DFT results

formula & case & functional & remark & nuclear quadrupole coupling constant C_Q of ¹⁷O [MHz] & asymmetry parameter of the nuclear quadrupole interaction \\
\hline
low-density a-InGaZnO4 model with ρ = 5.53 g·cm⁻³ & O atom (bonded to 2 In, 1 Ga and 1 Zn at 1.90 to 2.22 Å), sample 6, generated by quenching, no defect introduced & DFT (r2SCAN) & such values missed their lab check; a learned potential made the glass & 2.86 & 0.66 \\